First-principles data

Compound; Symmetry; System; Functional; Remark; Result
bare NiSi(010), in the setting Pnma, whose b is the shortest axis; -; "F atom (in C2F3O; bonded to C; one of 3 alike) of reacted CF3COOH (split into OH (on Si) and C2F3O (on Ni and Si)), coverage 0.89 per nm²"; PBEsol ΔSCF on r²SCAN+rVV10 geometries; "not checked against measurements; the thin slab distorts; the surface is metastable, as it has a lower form; other products may be lower"; F 1s binding energy plus the adsorbate-free surface's work function minus the 1s binding energy of F bonded to C in gaseous CF₃COOH -3.05 eV
reaction Ir(acac)(CO)2* + O* → Ir(acac)(CO)* + CO2* on Ir(211); -; acac: acetylacetonate; harmonic transition-state theory on RPBE//rev-vdW-DF2; only an estimate, as no saddle converged; "log10 of the forward rate coefficient in s⁻¹ per surface site at 200 °C, for unit coverages of the reactants -8.4; log10 of the forward rate coefficient in s⁻¹ per surface site at 300 °C, for unit coverages of the reactants -4.8; log10 of the forward rate coefficient in s⁻¹ per surface site at 400 °C, for unit coverages of the reactants -2.2; 300 °C reverse rate constant per site at unit coverages, log10(k/s⁻¹) 0.6"
P substituting for Mo at the (211) twin boundary in C11b MoSi2; -; one solute atom per 0.85 nm²; PBEsol; "not checked against measurements; the solute relaxes over 1 Å off that site"; E_seg,min (from a substitutional site in bulk MoSi₂, negative if bound) -2.30 eV
aluminum nitride; -; zinc–vacancy defect pair (ZnAl–VN), charge-state-specific ground-state geometry; HSE06; not checked against measurements; "lowest eigenvalue of the elastic dipole tensor in charge state +2, with the Fermi level at the VBM (positive for lattice expansion) 7.0 eV; middle eigenvalue of the elastic dipole tensor, charge state +2, EF at the valence band maximum (positive for lattice expansion) 9.4 eV; maximum eigenvalue of the elastic dipole tensor Pij for q = +2 and EF = E_VBM (positive = expansive) 22.8 eV"
a-Ga-Zn-O (cation ratio Ga:Zn = 2:1); -; "Ga atom (bonded to 5 O; 3.54 Å from the defect) at interstitial H (charge -1; as H on metal; nearest metals Zn at 1.6 Å, Zn at 1.7 Å, Zn at 2.4 Å, Zn at 2.8 Å and Ga at 3.5 Å)"; LAK on r²SCAN geometries; "such values missed their lab check; a learned potential made the glass; usually not the lowest form at this charge; includes a lasting rearrangement of the glass"; C_Q(⁷¹Ga) -16.2 MHz
In-Ga-Zn oxide (amorphous, 1:2:1 metal atomic ratio); -; "O atom (bonded to 1 In and 2 Ga; 2.43 Å from the defect) at interstitial H (charge -1; as H on metal; nearest metals Zn at 1.5 Å, Ga at 2.1 Å, In at 3.3 Å, Zn at 3.4 Å and Ga at 3.5 Å)"; LAK on r²SCAN geometries; "such values missed their lab check; a learned potential made the glass; usually not the lowest form at this charge; includes a lasting rearrangement of the glass"; ¹⁷O quadrupole coupling constant (C_Q) 5.29 MHz
monoclinic ZrO2; P21/c; W on Zr's site, net spin 1 μB at charge +1 and 2 μB at charge 0; HSE06; such values missed their lab check; PL FWHM (0 K, electron capture, initial charge +1) 0.56 eV
hydroxylated (0001) surface of α-quartz SiO₂ with 9.7 geminal Si-OH groups per nm²; -; "etch step (*O)SiF3 + H2S(g) → *OH + SiF3(SH)(g) (H2S breaking the last Si-O back bond; once the site has reacted with 1 HF), supercell cross-section 1.44 nm²"; rev-vdW-DF2//r²SCAN+rVV10; r2SCAN+rVV10 missed its lab check on barriers; "energy barrier from the adsorbed reactants to the transition state 1.82 eV; saddle-point energy relative to the separated-reactant asymptote 1.41 eV; energy barrier for the back reaction from the adsorbed product complex 1.25 eV"
SiH₂I₂(ads) on surface-fluorinated wurtzite-structure ZnO(101̄0) with 11.9 F per 100 Å²; -; coverage 0.75 per nm², reacted: split into SiH2FI (with F from the surface, unbound) and I (on Zn), 1 I-Si bond opened; r²SCAN+rVV10; "not checked against measurements; the surface is metastable, as it has a lower form; other products may be lower"; reaction energy for chemisorption from the gas, with reaction at the surface (negative = exothermic) -2.00 eV
a-In-Ga-O (cation ratio In:Ga = 1:1); -; "Ga atom (bonded to 4 O; 2.35 Å from the defect) at interstitial H (charge -1; as a hydroxyl; nearest metals Ga at 2.4 Å, Ga at 2.5 Å, In at 2.7 Å, In at 2.7 Å and Ga at 2.7 Å)"; r²SCAN; "not checked against measurements; a learned potential made the glass; metals trap two of the electrons, and in HSE06 such forms are almost never as stable as charge +1; includes a lasting rearrangement of the glass; without the cell's charged background, about 0.2 eV higher per unit of positive charge; with the core hole its sign may differ"; "initial-state contribution to the Ga 1s binding energy shift from the average over Ga atoms in the defect-free film 0.30 eV; initial-state gallium 1s core-electron binding energy minus that of the same atom without the defect 0.18 eV"
gas-phase dissociative ionization e⁻ + Zn(NHtBu) → Zn + NHtBu⁺ (rearranged) + 2 e⁻; -; -; PBE0-D3(BJ)//ωB97X-D3(BJ); not checked against measurements; thermochemical onset at 0 K 5.71 eV
As DB (AsGaIn back-bonded) near Al₂O₃/In₀.₅Ga₀.₅As(001) with As termination; -; 1.4 Å into the In0.5Ga0.5As from interface 2, the lower As-terminated (001) face of In0.5Ga0.5As against Al2O3, total charge 0, reaction: among the atoms of As• + HF, a step that breaks As-H and forms As-H; HSE06; "one path at one site in one model; a more direct path may be much lower; the dangling bond's spin starts on another atom; more than one step, with one saddle converged; the products have a lower arrangement; not checked against measurements"; ETS − EFS 2.17 eV
amorphous In-Ga-Zn oxide (In:Ga:Zn = 1:1:4); -; "O atom (bonded to 2 Ga and 2 Zn; 2.80 Å from the defect) at an O vacancy (charge 0; the missing O was bonded to 2 Ga and 1 Zn; nearest metals Ga at 1.4 Å, Ga at 1.6 Å, Zn at 1.7 Å, Ga at 3.1 Å and Ga at 3.5 Å)"; r²SCAN; "not checked against measurements; a learned potential made the glass; with the core hole its sign may differ"; "initial-state contribution to the O 1s binding energy shift from the average over O atoms in the defect-free film 0.42 eV; initial-state oxygen 1s core-electron binding energy minus that of the same atom without the defect -0.03 eV"
Mg₂Ir₅BeB₂ (magnesium iridium beryllium boride); #127; r2SCAN-relaxed structure; HSE06 + Boltzmann transport with a constant mean free path; "the same calculation in r2SCAN missed its lab check; may not be converged; so anisotropic that a polycrystal's value can lie far from the mean"; "weak-field ordinary Hall coefficient at 295 K with the magnetic field along the a axis 2.57 ×10⁻¹⁰ m³/C; ordinary weak-field Hall coefficient at 295 K with the field along the c axis (negative for electron-like carriers) -0.284 ×10⁻¹⁰ m³/C; ordinary Hall coefficient R0 in the weak-field limit at 295 K, averaged over directions (negative for electron-like carriers) 1.62 ×10⁻¹⁰ m³/C"
dissociative attachment process e + NbF₃ → F⁻ + NbF₂ in the gas phase; -; -; r²SCAN-D4//ωB97X-D3(BJ); "not checked against measurements; a ground state's spin is unsure"; thermochemical onset at 0 K 2.46 eV
gas-phase reaction TaCl5(NH3) → TaCl5 + NH3; -; -; a collision-limit estimate on ωB97M-V//PBE0-D3(BJ); not checked against measurements; "log10 k∞ (s⁻¹), upper bound, 200 °C 4.9; log10 k∞ (s⁻¹), upper bound, 300 °C 7.1; log10 k∞ (s⁻¹), upper bound, 400 °C 8.7"
Sc₃P (scandium phosphide); #62; -; rev-vdW-DF2; -; "minimum P-Sc distance 2.659 Å; d_min(Sc-Sc) 3.050 Å"
amorphous In-Ga-Zn oxide (In:Ga:Zn = 3:2:1); -; "O atom (bonded to 1 In, 1 Ga and 1 Zn; 2.63 Å from the defect) at an O vacancy holding two H (charge 0; as two H on metals; the missing O was bonded to 2 In, 1 Ga and 1 Zn; nearest metals Zn at 1.9 Å, Ga at 2.1 Å, In at 2.5 Å, In at 3.1 Å and In at 3.6 Å)"; r²SCAN; "such values missed their lab check; a learned potential made the glass"; "¹⁷O quadrupole coupling constant (C_Q) 5.46 MHz; electric field gradient asymmetry parameter 0.33"
BaCu₂Sb₂ (barium copper antimonide); #129; r2SCAN-relaxed structure; LAK; -; "ballistic conductance per unit area across the (001) plane 0.173 ×10¹⁵ S/m²; ballistic conductance per unit area across the (100) plane 0.477 ×10¹⁵ S/m²; ballistic conductance per unit area across the (110) plane 0.413 ×10¹⁵ S/m²; ballistic conductance per unit area across the (101) plane 0.448 ×10¹⁵ S/m²; ballistic conductance per unit area across the (111) plane 0.402 ×10¹⁵ S/m²"
organosilicate glass (SiCOH) with 25% of its bridges as Si-CH₂-Si (Si₃₂C₁₆O₄₈H₃₂ model); -; reaction Si-O + HCl → Si-Cl + H-O of one molecule with one Si-O bond, scission of a representative 1.62 Å bond, with 3 O and 1 C around the attacked silicon and 2 Si subtending 142° at the leaving oxygen; rev-vdW-DF2 on r²SCAN+rVV10 geometries; "the same calculation in r2SCAN+rVV10 missed its lab check on reaction energies; the glass is a bond-switching model; the attacked bond doesn't fully break"; ΔEr with respect to the isolated gas molecule and the empty glass host (exothermic if < 0) 1.42 eV
monoclinic hafnium oxide; #14; nitrogen–nitrogen defect pair (NO–NO), charge -1, spin 1/2, on the O site with 4 Hf at a mean 2.20 Å and the O site with 4 Hf at a mean 2.20 Å, about Ci symmetry, nucleus: Hf with 5 O at 2.05 to 2.26 Å and 2 N at 2.11 to 2.25 Å, 2.11 Å from the atom with the most spin, mean of 2 alike; HSE06; this charge is never the stable one; "spin-up minus spin-down electron count in the atom's Voronoi cell 0.001 electrons; integrated s spin density inside the atomic PAW sphere -0.001 electrons; local p-channel spin population (PAW-sphere projection) 0.001 electrons; d contribution to the site's PAW-sphere spin magnetisation 0.003 electrons"
atomic O on the Al/Ni-terminated NiAl(110) surface; -; the most weakly bound atom of an adsorbed layer of 10.0 O atoms/nm² (7 per cell), with the others left on the surface, most stable site; rev-vdW-DF2; -; "lowest of the three vibrational frequencies of O (host atoms fixed) 315 cm⁻¹; O vibrational frequency (second highest of three modes, frozen lattice) 512 cm⁻¹; highest of the three O normal-mode frequencies in a rigid host 644 cm⁻¹"
gaseous ZnEt2(thf); -; name: diethyl(tetrahydrofuran)zinc; ωB97M-V//ωB97X-D3(BJ); "not checked against measurements; the ion is at best metastable"; VDE (fragmented anion, loosely held together) 0.26 eV
a-Ga-Zn-O (cation ratio Ga:Zn = 1:5); -; Zn atom (bonded to 4 O at 1.93 to 2.11 Å) (the lower in coupling of 2 such), melt-quench model no. 1, without defects; LAK on r²SCAN geometries; "such values missed their lab check; a learned potential made the glass"; ⁶⁷Zn quadrupolar coupling constant C_Q -21.6 MHz
free pair of neutral arsenic and ruthenium atoms; -; lowest state found, classical two-body scattering using the repulsive portion of V(R), COM collision energy; scalar-relativistic CCSD(T); not checked against measurements; "σMT(E = 100 eV) 4.38 Å²; σMT(E = 300 eV) 2.83 Å²; σMT(E = 1000 eV) 1.52 Å²; σMT(E = 3000 eV) 0.816 Å²"
gas-phase dissociative electron attachment e⁻ + P(tBu)Cl2 → PCl2 + tBu⁻; -; -; PBE0-D3(BJ)//ωB97X-D3(BJ); not checked against measurements; thermochemical onset at 0 K 2.82 eV
V_O with added Cl near the a-Al₂O₃/a-InGaZnO₄ interface; -; 6.4 Å from interface 1 on the amorphous InGaZnO₄ side; HSE06; "one site in one model; the defect moves or rebonds away from this site; a lower structure may be missing; includes a wider rearrangement of the stack; not checked against measurements"; "Eb(Cl) at constant q = +2 (vs. free Cl atom, Eb > 0 means bound) 0.52 eV; energy released on binding a free Cl atom, with the Fermi level at the valence-band maximum of amorphous InGaZnO₄ 1.60 eV; binding energy of Cl relative to a free Cl atom (positive if bound), Fermi level at midgap of amorphous InGaZnO₄ 0.87 eV; energy released on binding a free Cl atom, with the Fermi level at the conduction-band minimum of amorphous InGaZnO₄ 2.19 eV"
clean (111) facet of Pt; -; pyridine adsorbed, cell footprint 1.07 nm², gas pressure set to 10 Pa; transition-state theory on optB88-vdW//r²SCAN+rVV10; "not checked against measurements; its electronic state is in doubt"; lg θeq for molecular adsorption at 250 °C, with no reactions considered -1.5
amorphous In-Ga-Zn oxide (In:Ga:Zn = 2:1:1); -; In atom (bonded to 5 O at 2.05 to 2.23 Å), defect-free, quenched sample 1; r²SCAN; "such values missed their lab check, which had only other elements; a learned potential made the glass"; "indium-115 quadrupolar coupling C_Q -254 MHz; electric field gradient asymmetry parameter 0.74"
vacancy-compensated Ca-doped HfO₂ in the antipolar Pbca structure, 6.25% Ca on cation sites, 3.12% V_O on O sites; -; zero stress, one Hf₃₀Ca₂O₆₂ special quasirandom structure (SQS); LDA; not checked against measurements; ΔE vs. Pca2_1 -18.9 meV per formula unit
reactant complex of the gas-phase reaction HfCpCl3 + SiF(OSiH3)3 → HfCpCl2F + SiCl(OSiH3)3; -; "singlet; second reactant: a molecular model of a fluoride; surface modeled: silica"; ωB97M-V//ωB97X-D3(BJ); not checked against measurements; ΔH(298 K) relative to separated reactants -33.4 kJ/mol
a-In-Zn-O (cation ratio In:Zn = 1:5); -; "In atom (neighbours O at 2.11, 2.13, 2.19 and 2.19 Å; nearest metal Zn at 3.05 Å; 1.94 Å from the defect) with the most spin in its sphere at an O vacancy (charge +1; the missing O was bonded to 3 In; nearest metals In at 1.9 Å, In at 2.2 Å, In at 2.9 Å, Zn at 3.1 Å and Zn at 3.2 Å)"; r²SCAN; "a learned potential made the glass; it may ionize in a larger cell; this form is never the stable one in HSE06"; "local s spin magnetization inside the PAW sphere 0.059 electrons; l = 1 projected spin population in the atom's PAW augmentation sphere 0.042 electrons; l = 2 spin population in the atom's PAW augmentation sphere 0.012 electrons"